Calculated properties

formula & space group & system & theory & remark & net spin moment of the cell [μB] & largest spin moment on one atom [μB] \\
\hline
ordered In$_{0.5}$Ga$_{0.5}$S & #160 & Sb atom occupying a S lattice site (next to 3 Ga), 7.14% Sb-doped & PBE+D3(BJ) & doubtful & 0.481 & 0.089 \\
ordered Mg$_{0.2}$Zn$_{0.8}$S$_{0.8}$Se$_{0.2}$ & #8 & neutral Zn-site vacancy (site 1 of 4), periodic cell with 30 atoms & DFT-LDA & doubtful & 0.192 & 0.050 \\